## TaWMoP3 (space group P3m1), neutral interstitial Ta, 24-atom cell
SCAN results
density of states within about 0.4 eV of the Fermi level: 0.426 states/eV per atom

## Ru2Al3 (space group I4/mmm), Ga substituting for Al (next to 9 Al and 5 Ru), 1 in 27
r2SCAN meta-GGA results
density of states within about 0.4 eV of the Fermi level: 0.284 states/eV per atom

## Ga3AsSb2 (space group P3m1), neutral Sb vacancy (site 1 of 2), 24-atom cell
RPBE results
remark: doubtful
density of states within about 0.4 eV of the Fermi level: 0.160 states/eV per atom

## SnSi7C6Ge2 (space group Pm), neutral C vacancy (site 5 of 6), 32-atom cell
DFT-LDA results
density of states within about 0.4 eV of the Fermi level: 0.113 states/eV per atom

## SrSnP (space group P4/nmm), neutral P vacancy, 24-atom cell
BLYP results
density of states within about 0.4 eV of the Fermi level: 0.259 states/eV per atom

## Hf2Ti2NbC3N2 (space group Imm2)
r2SCAN+rVV10 results
density of states within about 0.4 eV of the Fermi level: 0.297 states/eV per atom

## Ru3Pt5 (space group C2/m), neutral Ru vacancy (next to 5 Pt and 7 Ru), 24-atom cell
optB88-vdW results
density of states within about 0.4 eV of the Fermi level: 1.129 states/eV per atom

## TaMo3 (space group R-3m), neutral Ta antisite on the Mo site, 32-atom cell
DFT (PBEsol) results
density of states within about 0.4 eV of the Fermi level: 0.524 states/eV per atom

## Hf3Ge2 (space group P4/mbm), Zr substitutional on Hf (4-fold site), 8.33% Zr
DFT (PBEsol) results
density of states within about 0.4 eV of the Fermi level: 0.627 states/eV per atom

## Si3CGe2 (space group I-4m2)
r2SCAN+D3(BJ) results
density of states within about 0.4 eV of the Fermi level: 0.077 states/eV per atom

## AlGaNAs (space group Pmm2)
WC results
remark: doubtful
density of states within about 0.4 eV of the Fermi level: 0.149 states/eV per atom

## Co2NiRuSi8 (space group Pmm2)
DFT (PBE) results
density of states within about 0.4 eV of the Fermi level: 0.370 states/eV per atom